Calculated properties

layer of adsorbed NH2 on the Al/Cu-terminated (001) facet of η2-CuAl (lattice axes ordered b < c < a), 1.23 nm² cell / optB88-vdW//rev-vdW-DF2 (remark: not checked against measurements) / average formation energy per adsorbed species at 0.8 per square nanometre, relative to NH3 and H2 in the gas phase -1.37 eV
adlayer of Cp on Al/Cu-terminated θ-CuAl2(101), 1.88 nm² cell / RPBE//rev-vdW-DF2 (remark: not checked against measurements; lies above a mixture of thinner and denser layers in rev-vdW-DF2) / average formation energy per adsorbed species at 2.7 per square nanometre, relative to CH4 and H2 in the gas phase 6.87 eV
OH adsorbed on Ir(100), 1.19 nm² cell / RPBE//rev-vdW-DF2 (remark: lies above a mixture of thinner and denser layers in rev-vdW-DF2) / average formation energy per adsorbed species at 3.4 per square nanometre, relative to H2O and H2 in the gas phase 0.01 eV / average formation energy per adsorbed species at 8.4 per square nanometre, relative to H2O and H2 in the gas phase 0.13 eV / average formation energy per adsorbed species at 10.1 per square nanometre, relative to H2O and H2 in the gas phase 0.22 eV